{"compound": "PbCr2O4", "space_group": "Fd-3m", "method": "r2SCAN+U", "crystal density [g/cc]": 7.06, "ΔE vs. competing phases [meV/atom]": 114}
{"compound": "LuIr2P2", "space_group": "I4/mmm", "method": "DFT (r2SCAN)", "crystal density [g/cc]": 13.57, "cohesive energy per atom [eV per atom]": 5.95, "density of states at the Fermi energy [per eV per atom]": 0.325}
{"compound": "KTiF4", "space_group": "Amm2", "method": "r2SCAN+U", "crystal density [g/cc]": 2.75, "ΔE vs. competing phases [meV/atom]": 25}
{"compound": "Y3Bi4O8Br5", "space_group": "P4mm", "method": "r2SCAN+D4", "crystal density [g/cc]": 7.18}
{"compound": "RbFeO2", "space_group": "R-3c", "method": "r2SCAN+U", "crystal density [g/cc]": 4.22, "ΔE vs. competing phases [meV/atom]": 6}
{"compound": "B19 VPt", "method": "DFT (r2SCAN)", "crystal density [g/cc]": 14.25, "ΔE vs. competing phases [meV/atom]": -113, "cohesive energy per atom [eV per atom]": 5.85, "density of states at the Fermi energy [per eV per atom]": 0.48}
{"compound": "W3Os", "space_group": "Pm-3n", "method": "DFT (r2SCAN)", "crystal density [g/cc]": 19.81, "ΔE vs. competing phases [meV/atom]": 77, "cohesive energy per atom [eV per atom]": 7.94, "density of states at the Fermi energy [per eV per atom]": 0.85, "experimental value": "W3Os (phase not stated): density = 19.9 g/cm³ (approximate)"}
{"compound": "YZnPO", "space_group": "R-3m", "method": "DFT (r2SCAN)", "crystal density [g/cc]": 5.09, "ΔE vs. competing phases [meV/atom]": -39, "cohesive energy per atom [eV per atom]": 5.04}
{"compound": "Te3O7", "space_group": "C2", "method": "DFT (r2SCAN)", "crystal density [g/cc]": 5.28, "ΔE vs. competing phases [meV/atom]": 73, "cohesive energy per atom [eV per atom]": 3.62}
{"compound": "BaFeO3", "space_group": "C2/m", "method": "DFT (r2SCAN)", "crystal density [g/cc]": 6.19, "ΔE vs. competing phases [meV/atom]": 11, "cohesive energy per atom [eV per atom]": 5.30, "experimental value": "BaFeO3 (perovskite type): density = 6.303 g/cm³ (X-ray cell volume)"}
{"compound": "NpRh2Ge2", "space_group": "I4/mmm", "method": "DFT (r2SCAN)", "crystal density [g/cc]": 10.91, "ΔE vs. competing phases [meV/atom]": -68, "cohesive energy per atom [eV per atom]": 5.43, "density of states at the Fermi energy [per eV per atom]": 0.45}
{"compound": "cobalt antimony sulfide (CoSbS)", "space_group": "Pca21", "method": "r2SCAN+rVV10", "crystal density [g/cc]": 7.17, "ΔE vs. competing phases [meV/atom]": 27, "cohesive energy per atom [eV per atom]": 4.00, "experimental value": "density = 7.02 g/cm³ (willyamite)"}
{"compound": "InGeTe2", "space_group": "R-3m", "method": "r2SCAN+rVV10", "crystal density [g/cc]": 6.60, "ΔE vs. competing phases [meV/atom]": 90, "cohesive energy per atom [eV per atom]": 3.12, "density of states at the Fermi energy [per eV per atom]": 0.38}
{"compound": "copper chromium disulfide (CuCrS2)", "space_group": "R3m", "method": "DFT (PBEsol)", "crystal density [g/cc]": 4.87}
{"compound": "NaAgBi2Te4", "space_group": "P2/m", "method": "r2SCAN+rVV10", "crystal density [g/cc]": 7.22, "ΔE vs. competing phases [meV/atom]": 21, "cohesive energy per atom [eV per atom]": 2.83}
{"compound": "Cs2Pd3S4", "space_group": "Fmmm", "method": "DFT (r2SCAN)", "crystal density [g/cc]": 4.87, "ΔE vs. competing phases [meV/atom]": -103, "cohesive energy per atom [eV per atom]": 3.73, "experimental value": "Cs2Pd3S4 (C2/m): density = 5.07 g/cm³ (X-ray)"}
{"compound": "Zn2(NH2)Cl3", "space_group": "C2", "method": "DFT (r2SCAN)", "crystal density [g/cc]": 2.98, "cohesive energy per atom [eV per atom]": 3.04}
{"compound": "Tl2HgSb2Te5", "space_group": "R3m", "method": "r2SCAN+rVV10", "crystal density [g/cc]": 7.23, "ΔE vs. competing phases [meV/atom]": 40, "cohesive energy per atom [eV per atom]": 2.54}
{"compound": "Sc3Pt2", "space_group": "R-3", "method": "DFT (r2SCAN)", "crystal density [g/cc]": 8.64, "ΔE vs. competing phases [meV/atom]": 42, "cohesive energy per atom [eV per atom]": 5.80, "density of states at the Fermi energy [per eV per atom]": 1.04}
{"compound": "Ba3Nb4O12", "space_group": "P4/mmm", "method": "DFT (r2SCAN)", "crystal density [g/cc]": 6.08, "ΔE vs. competing phases [meV/atom]": 21, "cohesive energy per atom [eV per atom]": 6.57, "density of states at the Fermi energy [per eV per atom]": 0.20}
{"compound": "ilmenite-type CuVO3", "space_group": "R-3", "method": "r2SCAN+rVV10", "crystal density [g/cc]": 5.54, "ΔE vs. competing phases [meV/atom]": -21, "cohesive energy per atom [eV per atom]": 5.49}
{"compound": "Ba2ZnN2", "space_group": "I4/mmm", "method": "DFT (r2SCAN)", "crystal density [g/cc]": 5.43, "ΔE vs. competing phases [meV/atom]": -68, "cohesive energy per atom [eV per atom]": 3.64}
{"compound": "V3O4", "space_group": "Cmmm", "method": "r2SCAN+U", "crystal density [g/cc]": 4.88, "ΔE vs. competing phases [meV/atom]": 81, "density of states at the Fermi energy [per eV per atom]": 0.21}
{"compound": "Cd(NH3)I2", "space_group": "Cm", "method": "optB86b-vdW", "crystal density [g/cc]": 4.40, "ΔE vs. competing phases [meV/atom]": -12}